Computed values

Calculations on Ge_Si–Ga_Si in α-quartz silica (P3₂21) (charge 0, spin 1/2, about C1 symmetry, nucleus: O with 1 Si at 1.60 Å and 1 Ga at 1.78 Å, 2.75 Å from the atom with the most spin) with DD-PBE0 on HSE06 geometries (remark: HSE06, which gave the structure, may spread the hole too far) yield an isotropic ¹⁷O HFCC of -9.29 MHz, an axial component of the ¹⁷O hyperfine tensor, (A∥ − A_iso)/2 of -4.55 MHz, a quadrupolar coupling constant χ of oxygen-17 of -5.02 MHz and a Voronoi spin population of the atom of 0.022 electrons. With transition-state theory on r2SCAN+rVV10, we obtain for one Cr adatom on the H-saturated 4H-SiC(0001) surface, a single H on each topmost Si atom (remark: this method missed its lab check on barriers; the search for paths was incomplete; a saddle lies slightly off the traced path; only a scale, as the barrier is under 3 kT) a Γ_hop per path in the easiest direction at 25 °C of 3.7e+11 s⁻¹, a Γ_hop per path in the easiest direction at 100 °C of 4.7e+11 s⁻¹, a Γ_hop per path in the easiest direction at 250 °C of 6.2e+11 s⁻¹ and a Γ_hop per path in the easiest direction at 400 °C of 7.3e+11 s⁻¹. With RPBE//r2SCAN+rVV10, we obtain for a neutral Sc atom on Al's site in clean AlN(000-1)-(2×2) with Al adatoms (1.00 nm² supercell) (remark: r2SCAN+rVV10 missed its lab check) a segregation energy from layer 6 to the adatom position, negative if favored of -1.99 eV, a 6th-to-2nd-layer segregation energy, negative when segregation is favoured of -1.34 eV and a segregation energy from the sixth to the fourth atomic layer, negative if favourable of -0.03 eV. With r2SCAN on HSE06 geometries, we obtain for Sc_Hf–Lu_Hf in monoclinic hafnium oxide (charge -1, spin 1/2, about C1 symmetry, nucleus: O with 3 Hf at 2.04 to 2.19 Å, 2.71 Å from the atom with the most spin) (remark: this charge is never the stable one; in a test radical the isotropic part was over 25% off the all-electron value) an isotropic ¹⁷O HFCC of -13.5 MHz and an axial component of the ¹⁷O hyperfine tensor, (A∥ − A_iso)/2 of -11.0 MHz. Calculations on a Si atom (bonded to 3 O at 1.61 to 1.63 Å and 1 Si at 2.42 Å; 1.4 Å from the defect's centre; 3.5 Å into the amorphous SiO2 from the interface) at an O vacancy (charge 0; 2.7 Å into the amorphous SiO2 from the interface) in a stack of amorphous SiO2 on monolayer MoS2 with HSE06 ΔSCF on HSE06+D3(BJ) geometries (remark: atoms' shifts narrowly missed their lab check; one small model of the interface; the frozen core made Si's shifts 12% too large in test molecules) yield a Si 2p BE shift vs. the same atom without the defect of -0.54 eV. Calculations on the reaction CH3* → CH2* + H* on Si-terminated tetragonal MoSi2(112) precovered with 6.5 CH3 per nm² (supercell area of 1.24 nm²) with RPBE//rev-vdW-DF2 (remark: the layer has a lower arrangement that the search missed; the surface itself rearranges; the layer rearranges into a higher form than its reference, and a lower one may exist; may include a further rebuilding of the surface) yield a transition-state destabilisation relative to the clean surface, both energies referenced to the gas (positive = less stable) of 0.76 eV. Calculations on reconstructed F/NH-containing amorphous Si₃N₄ with 3.4 nm⁻² of adsorbed HF (1.16 nm² supercell) with r2SCAN+rVV10 (remark: a rebuilt layer, which a real surface needn't reach; one patch of a glass that a learned potential made) yield a q_H from Bader charge analysis, averaged over added H with 1 N in the first coordination shell of 0.43 e and a ⟨d(H–N)⟩ for added H bonded to 1 N of 1.016 Å. Calculations on Ge-S bond oxidation in an aqueous medium with H₂O₂ as the oxidizing agent (GeS₂ represented by a GeH₂(OH)-SGeH₃ cluster) (3 additional explicit water molecules, 1 M etchant, stepwise oxidation) with PBE0-D3(BJ)/SMD//B3LYP-D4 (remark: this method missed its lab check; B3LYP-D4 and ωB97M-V disagree, so the saddle may be misplaced) yield a log₁₀(k_TST/s⁻¹) per bond (25 °C, [etchant] = 1 M) of -10.0.